formula	symmetry	functional	result
tetragonal CaY2F8	P4/mmm, tetragonal	r2SCAN meta-GGA	nearest-neighbour Y–F distance 2.28 angstrom; nearest-neighbour Ca–F distance 2.36 angstrom
cubic PrRu4As12	Im-3, cubic	r2SCAN meta-GGA	nearest-neighbour Ru–As distance 2.45 angstrom; nearest-neighbour Pr–As distance 3.25 angstrom
CaFeO3	R-3c	r2SCAN+U	nearest-neighbour Fe–O distance 1.92 angstrom; nearest-neighbour Ca–O distance 2.35 angstrom
Ir5Ga2Si	Pbam	r2SCAN meta-GGA	nearest-neighbour Ir–Si distance 2.39 angstrom; nearest-neighbour Ir–Ga distance 2.52 angstrom
tetragonal La2Rh3IrAs4	P-4m2, tetragonal	r2SCAN meta-GGA	nearest-neighbour Rh–As distance 2.45 angstrom; nearest-neighbour Ir–As distance 2.55 angstrom; nearest-neighbour La–As distance 3.25 angstrom
Ti5NbIr6	Immm	r2SCAN meta-GGA	nearest-neighbour Ti–Ir distance 2.58 angstrom; nearest-neighbour Ti–Nb distance 2.74 angstrom
MnSn2SbTe5	Cmc21	r2SCAN+rVV10	nearest-neighbour Mn–Te distance 2.67 angstrom; nearest-neighbour Sb–Te distance 2.82 angstrom; nearest-neighbour Sn–Te distance 2.99 angstrom
tetragonal Hf2Ni3Zn	P4mm, tetragonal	r2SCAN meta-GGA	nearest-neighbour Hf–Ni distance 2.58 angstrom; nearest-neighbour Ni–Zn distance 2.60 angstrom